DFT results

* ordered Ga0.5Al2.5N2As [P3m1], silicon at the nitrogen position (Si_N) (site 1 of 4), 1/16 substitution: PBE+D3(BJ) (remark: doubtful: it includes the strain energy of another functional's geometry) substitution energy 4.14 eV
* Ir7Sc4Si6 [Im-3m], titanium at the scandium position (Ti_Sc), 1/8 substitution: LAK (remark: doubtful: it includes the strain energy of another functional's geometry) substitution energy 0.78 eV
* CaCu5-type Ni5Y, hafnium at the yttrium position (Hf_Y), 1/6 substitution: PET-OMat-S (machine-learned potential) substitution energy 0.21 eV
* TaMoSe4 [P-6m2], S substituting for Se (next to 3 Mo), 1 in 16: DFT-PBE (remark: doubtful: it includes the strain energy of another functional's geometry) substitution energy -0.29 eV
* NbTaVC3 [P3m1], hafnium at the niobium position (Hf_Nb), 1/4 substitution: DFT (r2SCAN) (remark: doubtful: the cells may differ in a second way, such as a distortion that only some of them made, so their differences needn't come from the stated change) substitution energy -1.06 eV
* Ti2NbCAs2 [P3m1], Mn substituting for Ti (6-fold site), 1 in 8: DFT-PBE (remark: doubtful: it includes the strain energy of another functional's geometry) substitution energy 1.56 eV
* beta-Si3N4 [P63/m], carbon at the nitrogen position (C_N) (site 2 of 2), 1/16 substitution: DFT (LDA) (remark: doubtful: it includes the strain energy of another functional's geometry) substitution energy 4.36 eV
* In4CuAg [I422], platinum at the silver position (Pt_Ag), 1/4 substitution: rSCAN (remark: doubtful: it includes the strain energy of another functional's geometry) substitution energy -1.50 eV